[DFT-r2SCAN] B at the Cu(111)/Ta2N(0001) coincidence interface (trigonal Ta2N, Ta-terminated), solute replacing the most compressed Cu atom, one per 0.72 nm², 13:9 surface-cell coincidence, 13.9° rotation, strain on Ta2N -1.2% and -1.2% (remark: not checked against measurements; an idealized interface, with no sites tried inside the Ta2N): ΔE_seg from a bulk Cu interstitial site (negative = attractive) = -1.56 eV